optB88-vdW//rev-vdW-DF2 predicts that CCHC(ads) on Ir(111) (remark: the same calculation in rev-vdW-DF2 missed its lab check) has a formation energy w.r.t. CH₄(g) + H₂(g) of 3.97 eV.
HSE06 on r2SCAN geometries gives an In atom (neighbours O at 2.10, 2.12, 2.17, 2.19 and 2.25 Å; nearest metal In at 3.24 Å; 2.22 Å from the defect) at an O vacancy (charge +1; the missing O was bonded to 2 In, 1 Ga and 1 Zn; nearest metals Zn at 1.9 Å, In at 2.2 Å, Ga at 2.4 Å, In at 2.6 Å and Zn at 3.1 Å) in amorphous In-Ga-Zn-O (In:Ga:Zn = 2:1:2) (remark: a learned potential made the glass; it may ionize in a larger cell; this form is never the stable one in HSE06) a spin-up minus spin-down s-electron count in the atomic PAW sphere of 0.022 electrons, a p-orbital spin population in the atom's PAW sphere of 0.008 electrons and a d spin density integrated over the atom's PAW sphere of 0.005 electrons.
r2SCAN on r2SCAN+rVV10 geometries gives an O atom (in C9H17N2O3Zr; bonded to H and O; accepting an H bond from O, donating an H bond to O) of the adsorbed product of the step O-Zr(C5H5)(NMe2)2* + O3 → O-Zr(C5H5)(NMe2)(NMeCH2-OOOH)* (earlier: ZrCp(NMe2)3 binds at O-H and loses NMe2 as HNMe2) on α-cristobalite SiO2(101) with 4.9 single silanols per nm² (coverage 0.61 per nm²) (remark: the product may have lower forms; less sure, as electrons probably drifted into a level that the hole pulls down) a net Bader charge of the core-ionized oxygen atom, core-hole charge included of -0.37 e and a Bader electron gain ΔN of the adsorbate in response to core ionization (overestimates the transferred charge) of 0.11.
harmonic transition-state theory on optB88-vdW//rev-vdW-DF2 gives SiCl₃CH₃* dissociation to SiCl₂CH₃* + Cl* at the (110) surface of molybdenum (remark: the same calculation in rev-vdW-DF2 missed its lab check on barriers; the saddle is mainly another motion than the bond's breaking) a lg(k_fwd/s⁻¹) at 200 °C of 9.3, a lg(k_fwd/s⁻¹) at 300 °C of 9.7, a lg(k_fwd/s⁻¹) at 400 °C of 10.1, a log10 of the reverse reaction rate per site in s⁻¹ at unit coverages and 300 °C of -11.4 and a common logarithm of the reaction probability per molecule striking the surface from the gas at 300 °C of -0.4.
r2SCAN with spin–orbit coupling gives L12 LuGa₃ (r2SCAN structure) a Sharvin conductance per unit area through the (001) plane of 0.818 ×10¹⁵ S/m², a Sharvin conductance per unit area through the (110) plane of 0.818 ×10¹⁵ S/m² and a Sharvin conductance per unit area through the (111) plane of 0.803 ×10¹⁵ S/m².
r2SCAN+rVV10 gives the ligand transfer Cl* + Si(CH3)3(NMe2) → NMe2* + SiCl(CH3)3, which hands NMe2 to a top Ni atom (originally bonded to 5 Cl) on NiCl2(10-14) (1.44 nm² cell) (remark: its electronic state is in doubt) a ZPE(TS) − ZPE(adsorbed state) of -0.03 eV and a ΔZPE of the transition state relative to the separated reactants of -0.03 eV.
HSE06 ΔSCF on r2SCAN+rVV10 geometries gives a Cl atom (bonded to Zr, and to In of the surface) of intact adsorbed ZrCl4 on bare, unpassivated amorphous InGaZnO₄ (coverage 0.86 per nm²) (remark: not checked against measurements; one small patch, and a learned potential made the glass) a Cl 2p3/2 core-electron binding energy shift (ΔCEBE) relative to Cl bound to Zr in an isolated ZrCl₄ molecule of -1.20 eV.
rev-vdW-DF2 gives Al(C₂H₅)₂F(ads) → Al(C₂H₅)₂(ads) + F(ads) on Al-terminated RuAl(100) (remark: this method missed its lab check) an activation energy from the adsorbed reactant of 1.00 eV and a transition-state level on the energy profile, with the gas-phase reactant as zero of -1.08 eV.
HSE06 gives polar orthorhombic (Pca21) Hf0.5Zr0.5O2 with Y on 12.5% of the cation sites and compensating vacancies on 3.12% of the O sites (stress-free, one quasi-random Hf14Zr14Y4O62 cell, single domain, axis 1 the long one and 3 along the polarization as counted from fluorite) (remark: not checked against measurements) a d31 of 1.5 pm/V, a d32 of -2.9 pm/V, a d15 of 3.3 pm/V and a d24 of 8.8 pm/V.
r2SCAN predicts that the Cu(111)/Si-terminated 3C-SiC(111) coincidence interface containing Mn (one solute atom per 0.72 nm², matched at 13:9 surface cells, rotated by 13.9°, SiC strained by -1.4% and -1.4%) (remark: not checked against measurements; an idealized interface, with no sites tried inside the SiC; may not be fully relaxed; the conductor would break within itself first) has a ΔE_seg (free surface) for a solute moving from a bulk Cu substitutional site onto the Cu fracture surface, negative if bound of -0.12 eV.
transition-state theory with Eckart tunneling on PBE0-D3(BJ)//ωB97X-D3(BJ) gives the formation of HfI₃ and SiH₃I from HfI₄ and SiH₃ via gas-phase abstraction (remark: not checked against measurements; a lower saddle may exist; strong spin-orbit coupling is left out) a log₁₀ of the second-order rate constant (cm³ molecule⁻¹ s⁻¹) in the infinite-pressure limit at 100 °C of -18.5, a log₁₀ of the second-order rate constant (cm³ molecule⁻¹ s⁻¹) in the infinite-pressure limit at 200 °C of -17.5, a log₁₀ of the second-order rate constant (cm³ molecule⁻¹ s⁻¹) in the infinite-pressure limit at 300 °C of -16.8 and a log₁₀ of the second-order rate constant (cm³ molecule⁻¹ s⁻¹) in the infinite-pressure limit at 400 °C of -16.4.
HSE06//r2SCAN+rVV10 gives AlN(10-10), with one OH on each top Al and one H on each top N, after replacing 1.1 OH per nm² by F (0.93 nm² cell) (remark: the starting surface has a lower form) a valence-band maximum (VBM) of the upper half-slab on the absolute vacuum scale of -7.76 eV and a LUMO energy of the top half of the slab with respect to the vacuum level of -1.90 eV.
r2SCAN+rVV10 gives atomic N adsorbed on fluorinated α-Al2O3(0001), with 15.3 bridging F per nm² (coverage 0.73 per nm²) (remark: not checked against measurements) an adsorbate binding energy Eb (more negative = stronger binding) of -0.07 eV and an adsorption energy using one-half the total energy of free N₂ as the zero of 4.73 eV.
PBEsol gives the Σ5 (001) twist grain boundary in rock-salt MgO (remark: from thin grains and few k-points, so it can be tenths of an eV off) a highest occupied level relative to the bulk VBM of 0.13 eV and a lowest empty level relative to the bulk CBM of -0.75 eV.
HSE06 ΔSCF on r2SCAN geometries gives the Fᵢ–Cᵢ center in Si (charge -1, atom: F with 1 Si at 1.67 Å, part of the defect) (remark: such values missed their lab check, which had only other elements; one k-point can split like atoms by about 0.3 eV) a F 1s core-level binding energy shift relative to interstitial F in charge state +1 of -2.91 eV.
one-shot HSE06 on r2SCAN+rVV10 orbitals and geometries predicts that a substrate-free film of 10 cation layers cut parallel to (112̄0) from a wurtzite-type ZnO crystal (P63mc) (with 3 H2O taken up on each face per 29 Å² cell) (remark: the same calculation in r2SCAN+rVV10 missed its lab check) has an E_surf (mean of both faces, relative to the crystal and free H2O at 0 K) of -0.41 J m⁻² and a reaction energy per H₂O taken up by the bare film (negative if exothermic) of -0.876 eV.
RPBE//r2SCAN+rVV10 gives the removal of one surface atom as H2O(g) on hydroxylated bixbyite Y₂O₃(111) (3.1 bridging OH/nm²) after adsorption of 4.1 HF/nm² (1.94 nm² cell) (remark: not checked against measurements; an upper bound) a removal energy at the easiest site found, with any ligands taken from the surface of 0.74 eV.
r2SCAN-D4/SMD//B3LYP-D4 predicts that the aqueous reaction H2O2 + GeCl(OH)2(OGeH3) → GeCl(OH)2(OOH) + GeH3(OH) (undissociated molecules at 1 mol/L in pure water, no explicit solvent) (remark: checked against only a few measurements) has a free energy of reaction ΔGr (T = 25 °C) of 17.6 kJ/mol.
RPBE-D3//r2SCAN+rVV10 gives AlMe2Cl adsorbed on fluorinated monoclinic HfO2(001), with 7.6 bridging F per nm² (coverage 0.95 per nm², intact) (remark: not checked against measurements; one of several forms of this termination; counts from the monomer, though the vapour can be largely dimers; the surface is metastable, as it has a lower form) an adsorbate binding energy Eb (more negative = stronger binding) of -1.63 eV.
PBE0-D3(BJ)//ωB97X-D3(BJ) predicts that the RuF⁻ + H dissociation channel of electron attachment to an isolated RuHF molecule (remark: not checked against measurements; a ground state's spin is unsure) has a minimum energy thermochemically required for the reaction at 0 K of 1.42 eV.
harmonic transition-state theory on rev-vdW-DF2 predicts that the surface reaction Ta(NH)Br* → TaBr* + NH* on the N termination of ε-phase TaN(101̄1) (remark: this method missed its lab check on barriers; the saddle has no imaginary mode on a rigid slab) has a lg(k_fwd/s⁻¹) at 200 °C of 4.2, a lg(k_fwd/s⁻¹) at 300 °C of 5.7, a lg(k_fwd/s⁻¹) at 400 °C of 6.7 and a log10 of the reverse reaction rate per site in s⁻¹ at unit coverages and 300 °C of 7.9.
r2SCAN-D4//ωB97X-D3(BJ) gives the Sn(GeH₃)Cl₂⁻ + Cl dissociation channel of electron attachment to an isolated Sn(GeH₃)Cl₃ molecule (remark: not checked against measurements) a minimum energy thermochemically required for the reaction at 0 K of 0.41 eV.
r2SCAN on r2SCAN+rVV10 geometries gives reacted WOCl4 (split into Cl3OW (on O and Ru) and Cl (on Ru)) on Ru(0001), with a quarter layer of O in hcp hollows (2×2) (coverage 0.99 per nm²) (remark: other products may be lower) a work function with the adsorbate present of 5.72 eV.
LDA gives an anatase TiO₂ supercell of 16 formula units containing 1 substitutional Mg (Ti site) and 1 interstitial Mg (lowest arrangement found, stress-free) (remark: the same calculation in r2SCAN+rVV10 missed its lab check; the rutile cell can't hold a distortion that may lower it; these methods wrongly put other TiO2 phases below rutile) an E_rel (rutile reference) of -23.6 meV per formula unit.